HSE06 run on NaCa2AgBr6 [R3, No. 146] finished: calculated widest gap near the Fermi level = 4.592 eV, calculated gap between filled and empty levels = 4.592 eV
OFR2 run on Mg2ScAu4Al [R-3m], neutral Sc-on-Mg antisite, 32-atom cell finished: density of states within about 0.4 eV of the Fermi level = 0.381 states/eV per atom